Calculated properties

| formula | symmetry | system | method | remark | lattice thermal conductivity κ_L at 200 K [W m-1 K-1] | lattice thermal conductivity κ_L at 400 K [W m-1 K-1] | lattice thermal conductivity κ_L at 600 K [W m-1 K-1] |
|---|---|---|---|---|---|---|---|
| 3C-SiC | F-43m | Hf on Si's site, neutral, 1e20 defects/cm³ | HSE06 (partly with r2SCAN force constants) + T-matrix and Boltzmann transport | the same calculation in r2SCAN missed its lab check; from a small supercell, whose images affect the defect strongly | 204 | 147 | 113 |